1. Mo (110), bare, full inhibitor layer of diethyl disulfide (bound by Et2S2 → 2 C2H5S*), 2.6 molecules per nm² in a 1.54 nm² surface cell: r2SCAN+rVV10 average S-Mo distance in the surface bonds 2.45 Å, Bader charge of the largest adsorbed moiety of a molecule, averaged over the molecules -0.62 e, μ_cell(inhibited) − μ_cell(uninhibited), positive for the positive end outward 1.75 e Å
2. amorphous MoO3 with 4.1 OH/nm² (model of the native oxide on Mo), full inhibitor layer of butanethiol (bound by BuSH + OH* → C4H9S* + H2O), 4.1 molecules per nm² in a 1.46 nm² surface cell: r2SCAN+rVV10 (remark: one patch of a glass that a learned potential made; the full layer is unfavourable at 200 °C and 100 Pa; this layer may not form) average S-Mo distance in the surface bonds 2.45 Å, Bader charge of the largest adsorbed moiety of a molecule, averaged over the molecules -0.20 e, μ_cell(inhibited) − μ_cell(uninhibited), positive for the positive end outward 1.45 e Å